hybrid DFT (HSE06) gives Pd substituting for Ag in Ca2AgO6I (R3) (1 in 4) (remark: doubtful: it includes the strain energy of another functional's geometry) a substitution energy of 0.97 eV.